Simulation summary

hybrid DFT (HSE06) gives SrPd2Al in R-3m a DOS near E_F (about ±0.4 eV) of 0.373 states/eV per atom.

WC gives Br substituting for O (3-fold site) in SrCuO2 in Cmcm (1 in 16) a DOS near E_F (about ±0.4 eV) of 0.195 states/eV per atom.